First-principles data

[PBEsol] tetragonal TiCo₃Al₂ (space group P4/mmm): lowest zone-center optical phonon frequency (negative if imaginary) = 150.7 cm^-1
[r2SCAN+rVV10] AlS (space group P63/mmc), at 1.5 GPa: calculated band gap = 1.68 eV